Within B2GP-PLYP-D3(BJ)//ωB97X-D3(BJ), the gas-phase dissociative ionization e⁻ + SeCl(NHtBu) → Se(NHtBu)⁺ + Cl + 2 e⁻ (remark: not checked against measurements) is found to have a thermochemical threshold energy at 0 K of 10.14 eV.
One impact of a neutral 25 eV Ar atom on silicon (100) (clean p(2×2) buckled-dimer starting surface, added fluorine coverage 8.5 nm⁻²) (normal incidence at 0 K, aimed 0.1 Å off the highest Si, the path missing an F 1.4 Å above the top by 0.78 Å and a top-level Si by 0.10 Å, z measured downward from the host's highest atom, negative above it) was studied in r2SCAN molecular dynamics (remark: one trajectory, not a mean), where its kinetic energy of the slab (at 1.2 fs) equals 0.00 eV, its kinetic energy of the slab (at 7.1 fs) equals 0.00 eV, its kinetic energy of the slab (at 13 fs) equals 0.07 eV, its kinetic energy of the slab (at 20.4 fs) equals 3.85 eV, its kinetic energy of the slab (at 30.6 fs) equals 14.21 eV and its kinetic energy of the slab (at 52.7 fs) equals 15.95 eV.
the (10-16)[1-210] symmetric tilt grain boundary in hcp Hf was studied in DFT (r2SCAN) (remark: not checked against measurements), where its work of separation equals 3.14 J/m².
Within ωB97X-D3(BJ), the gas-phase conversion of W(CH3O)3Cl2 to W(CH3O)4Cl via protonolysis by CH3OH with release of HCl is found to have a W-Cl distance (reacting bond in the first reactant) of 2.34 Å, a W-Cl Mayer bond order (reacting bond in the first reactant) of 0.95, a Hirshfeld charge on the W in the first reactant of 0.70 e, a H-O distance (reacting bond in the second reactant) of 0.96 Å and a H-O Mayer bond order (reacting bond in the second reactant) of 0.98.
Within rev-vdW-DF2, an ordered monolayer of the sulfonic acid C18H38O3S (R-SO3H → RSO3* + H*, R = octadecyl, H* on a surface anion) on adsorbate-free MgO(100) (grafting density 3.79 molecules/nm², 1 per simulation cell) (remark: this kind of calculation missed its lab check; such tilts were far too large) is found to have a tilt of the tails from the surface normal of 49 degrees.
Within DFT (r2SCAN), N on Si's site near the interface of SiO2 on Si(001) (8.9 Å into the Si from interface 1, at a site bonded to 4 Si) (remark: one site in one model; the same calculation in HSE06 missed its lab check) is found to have an effective correlation energy U (charge 0) of 0.57 eV.
Within DFT (r2SCAN), an O atom (bonded to 3 In and 1 Zn; 3.57 Å from the defect) at an O vacancy (charge 0; the missing O was bonded to 2 In and 1 Ga; nearest metals Ga at 1.6 Å, In at 1.8 Å, In at 2.5 Å, In at 3.3 Å and In at 3.5 Å) in amorphous In-Ga-Zn oxide (In:Ga:Zn = 4:1:1) (remark: such values missed their lab check; a learned potential made the glass) is found to have a quadrupole coupling C_Q of ¹⁷O of 1.07 MHz and a field-gradient asymmetry η of 0.32.
Within DFT (r2SCAN), an In atom (bonded to 5 O; to 6 O without the defect; 2.88 Å from the defect) at an O vacancy (charge +2; the missing O was bonded to 2 In and 2 Zn; nearest metals Zn at 2.2 Å, Zn at 2.2 Å, Ga at 2.7 Å, In at 2.8 Å and In at 2.9 Å) in amorphous InGaZnO_x (In/Ga/Zn molar ratio 1/1/4) (remark: such values missed their lab check, which had only other elements; a learned potential made the glass) is found to have a quadrupole coupling C_Q of ¹¹⁵In of 223 MHz and a field-gradient asymmetry η of 0.56.
An O atom (bonded to 2 Ga and 1 Zn; 3.23 Å from the defect) at interstitial H (charge +1; as a hydroxyl; nearest metals Ga at 2.4 Å, Zn at 2.6 Å, Zn at 2.7 Å, In at 2.7 Å and Ga at 3.0 Å) in amorphous InGaZnO_x (In/Ga/Zn molar ratio 2/1/3) was studied in HSE06 on r2SCAN geometries (remark: such values missed their lab check; a learned potential made the glass), where its quadrupole coupling C_Q of ¹⁷O equals 3.93 MHz.
Within PBEsol on r2SCAN geometries, Ga diffusion by exchange with a vacancy in HfC (hafnium(IV) carbide) in Fm-3m (substituting for C, as a complex with a vacant C site) (remark: the same calculation in r2SCAN missed its lab check) is found to have an activation energy of diffusion at a fixed vacancy concentration of 3.12 eV.
a bilayer of SnSSe (Se-Sn-S from the bottom) on GaSe sliding from AbbA BaC to AbbA CbA stacking (sites labeled bottom to top, uppercase for anions and lowercase for cations, strained to the same lattice parameter) was studied in r2SCAN+rVV10 (remark: not checked against measurements), where its interlayer binding energy (in AbbA BaC stacking) equals 15.37 meV/Å², its sliding barrier (out of AbbA BaC stacking) equals 14.63 meV per unit cell, its sliding barrier per area (out of AbbA BaC stacking) equals 1.205 meV/Å² and its sliding barrier (out of AbbA CbA stacking) equals 14.11 meV per unit cell.
Within binary-encounter-Bethe (BEB) theory on G0W0 levels//ωB97X-D3(BJ), gaseous SiCl3(NEt2) (name: trichloro(diethylamino)silane) (remark: not checked against measurements) is found to have an electron-impact ionization rate coefficient (Maxwellian electrons, kT = 2 eV) of 4.6e-16 m³/s, an electron-impact ionization rate coefficient (Maxwellian electrons, kT = 3 eV) of 4.4e-15 m³/s, an electron-impact ionization rate coefficient (Maxwellian electrons, kT = 5 eV) of 3.2e-14 m³/s and an electron-impact ionization rate coefficient (Maxwellian electrons, kT = 10 eV) of 1.8e-13 m³/s.